Formula; Space group; System; experiment; Theory; Remark; Result
NbTi2N3(100) surface; C2/m; d_slab = 19.4 Å; -; DFT (PBE); -; surface energy γ 1.18 J m-2
ordered Mg0.5Zn0.5O(100) surface; Pmn2_1; d_slab = 9.9 Å; -; HSE06@PBE; -; electron affinity (EA) 3.47 eV
InGa3N4; Amm2; neutral In vacancy, under -0.5% of biaxial strain in the (010) plane ({110} on the underlying cubic axes), 32-atom cell; -; HSE06@PBE; -; "total spin moment ms of the cell 3 Bohr magnetons; largest atomic spin magnetic moment 0.255 Bohr magnetons"
GaSe; -; sheet, under +2% of biaxial strain in its plane; -; DFT (PBEsol); -; electron affinity (EA) 4.14 eV
FeCuBaYO5; P4mm; N_{O} defect (5-fold site), x_N = 20%; -; DFT-LDA; -; "mean density of states in a window of roughly ±0.4 eV centred on EF 0.367 states/eV per atom; spin polarization near the Fermi level 2.28 %; total spin moment ms of the cell 2.824 Bohr magnetons; largest atomic spin magnetic moment 2.071 Bohr magnetons"
Ni6CoMn; P4/mmm; -; -; DFT (PBEsol); -; "mean density of states in a window of roughly ±0.4 eV centred on EF 1.209 states/eV per atom; spin polarization near the Fermi level -43.88 %; largest atomic spin magnetic moment 3.232 Bohr magnetons"
NbTaN; P3m1; Sb_{Nb} defect, site fraction 1/9; -; DFT (PBEsol); -; "unit-cell edge length a 3.068 Å; c-axis length 4.958 Å; average distance from the dopant site to its 3 nearest neighbors 2.555 Å; volume change per atom 1.168 %"
CdSnGe2Te2; R3m; sheet, 1 layer; -; MACE-MPA-0 (machine-learned potential); doubtful: it includes the strain energy of another functional's geometry; ΔHf -0.04 eV atom⁻¹
WNbS2Se2; P3m1; Sb_{Nb} defect, site fraction 1/4; -; SCAN; doubtful: it includes the strain energy of another functional's geometry; substitution energy 4.55 eV
zinc-blende TiC; F-43m; (110) surface, 10.0 Å film; -; HSE06 hybrid DFT; -; calculated VBM–CBM gap 0.93 eV
C54 TiSi2; Fddd; (100) surface, 4.8 Å film; -; DFT (PBEsol); -; surface energy γ 2.21 J m-2
rock-salt SiC; Fm-3m; (001) surface, 8.1 Å film; SiC (phase not stated): work function = 3.5 eV (thermionic emission); PBE+D3; -; WF 4.59 eV